Simulation summary

Formula  Space group  Functional  Result
Cd2SnZnO4  Amm2  PBE+D3(BJ)  shear modulus (Hill average) 22.34 GPa; Young's modulus (Hill average) 61.88 GPa; Poisson's ratio (Hill average) 0.385; longitudinal speed of sound in a polycrystal 4.106 km/s; transverse speed of sound in a polycrystal 1.777 km/s
Al2PAs  R3m, #160  DFT (PBE)  lowest optical phonon at the zone centre (negative if imaginary) 90.36 cm⁻¹; mean electronic relative permittivity 8.788; long-wavelength refractive index (mean over directions) 2.964; birefringence (extraordinary less ordinary index) 0.000